rock-salt vanadium(III) nitride was studied in r2SCAN+rVV10, where its spin moment of V equals 1.03 μB.
Within OFR2, A15-type V₃Ge is found to have a spin moment of V of 0.05 μB.
layered LiVO2 (space group R-3m) was studied in vdW-DF3-opt2, where its spin moment of V equals 1.12 μB.
Measurements on V2O3 (R-3c) find an ordered moment of 1.2 μB (for V). corundum-type vanadium trioxide (space group #167) was studied in revPBE+D3, where its spin moment of V equals 1.12 μB.
Within optB88-vdW, A15 vanadium-gallium is found to have a spin moment of V of 0.00 μB.
Within r2SCAN+rVV10, hexagonal BaV₆O₁₁ (barium vanadium oxide) (space group #194) is found to have a spin moment of V of 1.36 μB.
rock-salt VO (space group Fm-3m) was studied in r2SCAN+U, where its spin moment of V equals 2.17 μB.
Ru2VGe (space group Fm-3m) was studied in revTPSS, where its spin moment of V equals 0.94 μB.
cubic vanadium metal (space group #229) was studied in RPBE, where its spin moment of V equals 0.00 μB.
calcite-type vanadium(III) borate (space group #167) was studied in rVV10, where its spin moment of V equals 1.58 μB.
Within LAK, lacunar spinel AlV₄S₈ (space group #216) is found to have a spin moment of V of 1.60 μB.
α-VIr (space group Cmmm) was studied in PBE+D3, where its spin moment of V equals 0.00 μB.